Calculated properties

r²SCAN+rVV10 run on Ag2GeSe2S [Cmc21], (100) surface, ending in Se over Ag, from the bulk band edges finished: electron affinity = 4.98 eV
r²SCAN+rVV10 with HSE06 band edges run on monoclinic In₃Sc₂YSe₆ [C2/m], yttrium-on-scandium antisite, under the most favorable growth conditions for the defect finished: formation energy with Fermi level in mid gap = 0.02 eV
r2SCAN meta-GGA run on Heusler Co2MnSb [Fm-3m], (110) surface, ending in Co2MnSb over Co2MnSb finished: surface energy = 1.60 J/m2
HSE06 hybrid DFT run on Bi2O2(SeO4) [Ccce], interstitial Bi finished: transition level above valence band (+3/+1) = 2.48 eV, transition level below conduction band (+3/+1) = 1.05 eV
r²SCAN+rVV10 run on tetragonal Al₅AuTe₈ [P4̄2m], neutral gold vacancy, gold-rich environment finished: formation energy = 0.15 eV
r²SCAN+rVV10 run on cubic perovskite CsGeBr₃, (221) face, top layer GeBr₂, then CsBr, from the bulk band edges finished: electron affinity = 4.10 eV
HSE06 hybrid DFT run on tungstenite (WS₂) [P6₃/mmc], hydrogen interstitial defect adjacent to a molybdenum-for-tungsten substitution finished: binding energy (positive if they attract) (Mo_W(0) + H_i(+1) → Mo_W–H_i(+1)) = 0.00 eV, binding energy (positive if they attract) (Mo_W(0) + H_i(0) → Mo_W–H_i(0)) = 0.24 eV, binding energy (positive if they attract) (Mo_W(0) + H_i(-1) → Mo_W–H_i(-1)) = 0.27 eV
r2SCAN meta-GGA run on tetragonal RuSrO₃ [I4/mcm], (101) face, top layer a half-occupied layer of SrO, then O finished: surface energy = 1.57 J/m2
r²SCAN with HSE06 band edges run on tetragonal AlInCu₂Se₄ [I4̄2m], indium-on-aluminum antisite, under the most favorable growth conditions for the defect finished: formation energy with Fermi level in mid gap = 0.08 eV
r²SCAN with HSE06 band edges run on marcasite-type FeP2 [Pnnm], P vacancy finished: transition level above valence band (0/-1) = 1.02 eV, transition level below conduction band (0/-1) = 0.54 eV
r²SCAN with HSE06 band edges run on tri-alpha-PbO2-type Ta₂ZnO₆, tantalum vacancy, multiplicity 4, Wyckoff letter c, fractional position 0, 0.78, 0.25 finished: zero phonon line (electron capture at charge -1) = 2.81 eV, relaxation energy (electron capture at charge -1) = 1.57 eV, mean phonon energy (electron capture at charge -1) = 82 meV, classical barrier to nonradiative capture (electron capture at charge -1) = 0.25 eV, emission peak if radiative (electron capture at charge -1) = 1.24 eV, emission width at 300 K (electron capture at charge -1) = 0.88 eV
r²SCAN+rVV10 with HSE06 band edges run on hexagonal GaS [P6̄m2], sulfur vacancy, at (x, y, z) = (0, 0, 0.35), Wyckoff 2g finished: zero phonon line (hole capture at charge -1) = 1.67 eV, relaxation energy (hole capture at charge -1) = 0.39 eV, mean phonon energy (hole capture at charge -1) = 25 meV, lower bound on the Huang Rhys factor (hole capture at charge -1) = 15.5, classical barrier to nonradiative capture (hole capture at charge -1) = 1.05 eV, emission peak if radiative (hole capture at charge -1) = 1.28 eV
r²SCAN+rVV10 run on rhombohedral Bi₂Ge₃Te₆ [R3m] finished: formation energy = -0.11 eV/atom; vs observed: Bi2Ge3Te6 (R-3m): formation enthalpy = -0.22 eV/atom
r2SCAN meta-GGA run on Rb2PaF7 [C2/c], (10-1) surface, ending in F over Rb, from the bulk band edges finished: ionization energy = 8.00 eV
r2SCAN meta-GGA run on Si, C migration by the interstitial mechanism, diamond-cubic, charge 0 finished: migration barrier (in all three dimensions) = 0.65 eV
r²SCAN with HSE06 band edges run on monoclinic ZnP₂S₆ [C2/c], cobalt-for-zinc substitution (remark: further charges may be stable) finished: emission width at 300 K (hole capture at charge -1) = 0.33 eV
r²SCAN+rVV10 run on tetragonal Hg₄MgTe₅ [I4̄m2], (1110) face, top layer Hg4MgTe5, then Hg4MgTe5 finished: outer atoms move out from slab middle (Te) = 0.24 Å, outer atoms move out from slab middle (Hg) = -0.63 Å, outer atoms move out from slab middle (Mg) = -0.60 Å
r2SCAN meta-GGA run on EuCr2As2 [I4/mmm], (103) surface, ending in Cr over As finished: work function = 3.89 eV
r²SCAN with HSE06 band edges run on tetragonal CdP₂, germanium-for-phosphorus substitution, crystallographic site 8b, atomic coordinates (0.19, 0.71, 0.43) finished: emission width at 300 K (electron capture at charge 0) = 0.23 eV
HSE06 hybrid DFT run on alpha-SnO [P4/nmm], tin vacancy adjacent to an yttrium-for-tin substitution finished: binding energy (positive if they attract) (Y_Sn(+1) + v_Sn(-2) → Y_Sn–v_Sn(-1)) = 0.71 eV
r²SCAN with HSE06 band edges run on monoclinic CaTa₂O₂₁P₆ [C2/m], chlorine-for-oxygen substitution, 4i position, fractional coordinates 0.28, 0, 0.46 (remark: further charges may be stable) finished: transition level above valence band (+1/0) = 3.64 eV, transition level below conduction band (+1/0) = 1.18 eV
HSE06 hybrid DFT run on monoclinic HfO2 [P21/c], Ba on Hf's site next to a vacancy of O finished: binding energy (positive if they attract) (Fermi level at mid-gap) = 2.94 eV, binding energy (positive if they attract) (Fermi level at the conduction band's bottom) = 0.46 eV
HSE06 hybrid DFT run on Sr3GeO5 [P4/ncc], Sb on Ge's site finished: transition level above valence band (+1/-1) = 2.55 eV, transition level below conduction band (+1/-1) = 2.08 eV
HSE06 hybrid DFT run on monoclinic Lu₆Ge₄O₁₇ [P2/c], oxygen vacancy, at (0, 0.53, 0.25) on a 2e lattice site (remark: further charges may be stable) finished: transition level above valence band (+2/0) = 2.17 eV, transition level below conduction band (+2/0) = 3.21 eV
r2SCAN meta-GGA run on monoclinic ZrO₂, diffusion of interstitial chromium, +3 charge state, unpaired electrons: 3 (remark: this method missed its lab check) finished: migration barrier (along [1 0 1]) = 2.28 eV
r²SCAN with HSE06 band edges run on rhombohedral SmRbO₂ [R3̄m], hydrogen interstitial defect, under the most favorable growth conditions for the defect finished: formation energy with Fermi level in mid gap = 0.89 eV
r²SCAN with HSE06 band edges run on perovskite HfSrS₃, chlorine-for-sulfur substitution, multiplicity 4, Wyckoff letter c, fractional position 0.48, 0.25, 0.59 finished: transition level above valence band (+1/0) = 2.32 eV, transition level below conduction band (+1/0) = 0.00 eV
r2SCAN meta-GGA run on rhombohedral Pt₇CaBa₂B₂ [R3̄m], (0001) face, top layer Pt, then Ba and, on the other side, top layer Ba, then 3 Pt finished: mean surface energy = 0.86 J/m², mean tensile surface stress averaged over directions = 2.8 N/m
r2SCAN meta-GGA run on monoclinic PdNi₃Si₄ [P2₁/m], dilute As solute (remark: it replaces Si; with a chemical potential of -0.1 eV for the replaced atom) finished: heat of solution from its element = 0.56 eV
r²SCAN with HSE06 band edges run on celestine (SrSO₄), thulium-for-strontium substitution finished: zero phonon line (hole capture at charge -3) = 5.64 eV, relaxation energy (hole capture at charge -3) = 2.63 eV, mean phonon energy (hole capture at charge -3) = 30 meV, classical barrier to nonradiative capture (hole capture at charge -3) = 0.86 eV, emission peak if radiative (hole capture at charge -3) = 3.01 eV, emission width at 300 K (hole capture at charge -3) = 0.92 eV
HSE06 hybrid DFT run on KSb4F13 [I-4], (100) surface, ending in F over F, Sb and F, from the bulk band edges finished: electron affinity = 2.58 eV
r²SCAN with HSE06 band edges run on chalcopyrite MgSiP₂ [I4̄2d], phosphorus vacancy finished: emission width at 300 K (hole capture at charge 0) = 0.31 eV